We ran PBEsol (partly with r2SCAN force constants) + T-matrix and Boltzmann transport on a substitutional manganese impurity at the zinc site (Mn_Zn) in ZnInGaO4 (space group #160) (ordered cell, q = +3, 2 unpaired spins, no phonon-electron scattering, n_def = 1e20 cm⁻³, isotropic average) (remark: the same calculation in r2SCAN missed its lab check on dopants that give free carriers; the defect's scattering is probably a little low; leaves out scattering by the defect's spin or reorientation; the real, disordered material conducts heat much less well) and found that its κph at T = 200 K is 24.5 W m-1 K-1, its κph at T = 400 K is 12.0 W m-1 K-1 and its κph at T = 600 K is 8.18 W m-1 K-1.

When interstitial Cr in 4H-SiC (space group P63mc) (4H polytype, charge +1, 1 unpaired electron, no free-carrier scattering, 1e20 defects/cm³, averaged over directions) is calculated with r2SCAN + T-matrix and Boltzmann transport (remark: this method missed its lab check on dopants that give free carriers; the defect's scattering is probably a little low; leaves out scattering by the defect's spin or reorientation), the κph at T = 200 K is 388 W m-1 K-1, the κph at T = 400 K is 161 W m-1 K-1 and the κph at T = 600 K is 107 W m-1 K-1.